First-principles data

ZnSiN2 (zinc silicon nitride) (R-3m), uniaxially strained by +0.8% along [0001] / GGA-PBEsol / mean transverse normal strain -0.117 %
Sr2Ca2Ru4SiGe3 (I4mm), +0.8% biaxial strain in the (001) plane / MACE-MPA-0 (machine-learned potential) / softest optical mode frequency at q = 0 (negative if unstable) 88.32 cm^-1